Simulation summary

TiAuGa (F4̄3m, #216)
functional: WC
remark: doubtful
hole effective mass (harmonic mean over directions): 0.928 m₀

BeZnS2 (Pmn21)
functional: DFT-LDA
remark: doubtful
hole effective mass (harmonic mean over directions): 0.690 m₀

Be₂Si₂PAs₃ (C2, #5)
functional: r²SCAN
hole effective mass (harmonic mean over directions): 0.248 m₀

NaHTe (C2, #5)
functional: PBEsol+SOC
remark: doubtful
hole effective mass (harmonic mean over directions): 0.835 m₀

ScSn₂NbO₆ (Amm2, #38)
functional: LMBJ
hole effective mass (harmonic mean over directions): 0.717 m₀

LuAl₃O₆ (R3, #146)
functional: r²SCAN+D3(BJ)-ATM
remark: doubtful
hole effective mass (harmonic mean over directions): 2.449 m₀

InAl₂GaPSb₃ (Cm, #8)
functional: HSE
hole effective mass (harmonic mean over directions): 0.172 m₀
InGa₃PSb₃–InAl₃PSb₃ mixing energy (R3m endmembers as reference): 1.513 meV/atom

Mg₆ZnO₇ (I4/mmm, #139)
functional: mBJ
hole effective mass (harmonic mean over directions): 0.972 m₀